Simulation summary

crystal & case & theory & remark & common logarithm of the reaction frequency per free site in s⁻¹ at 25 °C, gas supplied at 1 Torr & common logarithm of the reaction frequency per free site in s⁻¹ at 250 °C, gas supplied at 1 Torr & common logarithm of the reaction frequency per free site in s⁻¹ at 600 °C, gas supplied at 1 Torr \\
\hline
Si(111) with every top Si atom bearing a single H & etch step (*Si)SiCl3 + HCl(g) → *SiH + SiCl4(g) (HCl breaking the last Si-Si back bond; once the site has reacted with 2 HCl), lateral cell area of 1.15 nm² & transition-state theory on RPBE//r²SCAN+rVV10 & r2SCAN+rVV10 missed its lab check on barriers; a higher saddle may lie on the way; other bonds change too & -32.1 & -17.0 & -8.9 \\